First-principles data

compound; symmetry; theory; result
rubidium iodate; Pmn21; r2SCAN+SOC; "valence-band spin-splitting energy 29 meV; spin-splitting parameter α of the valence band 0.37 eV Å; conduction band spin-splitting energy 130 meV; conduction-band spin-splitting coefficient α 1.1 eV Å"
Ga2PdLaGe; Imm2; r²SCAN; "Ga 4s electron count per atom (filled states) 1.0; occupied Ga 4s band center relative to the Fermi level -7.16 eV; Ga 4p electron count per atom (filled states) 2.1; occupied Ga 4p band center relative to the Fermi level -3.61 eV; Ge 4s electron count per atom (filled states) 1.2; occupied Ge 4s band center relative to the Fermi level -9.20 eV"
Hf2MgC; R-3m; r²SCAN; "bare conduction-electron plasma energy E_p 3.59 eV; lowest principal unscreened plasma frequency 2.61 eV; first (lowest) plasmon energy 14.92 eV; plasmonic quality factor −ε_1/ε_2 at 633 nm 0.03; percentage of solar radiation absorbed by an opaque slab 45 %; visible light transmission (VLT) through a 10 nm film 25 %"
Zr2VMn3; P63/mmc; r²SCAN; "magnitude of the V quadrupole coupling constant 0.276 MHz; highest-frequency V NQR line 0.059 MHz; V_zz(Mn) 3.23 ×10²¹ V/m²; manganese electric field gradient (EFG) asymmetry parameter 0.77; magnitude of the Mn quadrupole coupling constant 25.8 MHz; highest-frequency Mn NQR line 7.08 MHz"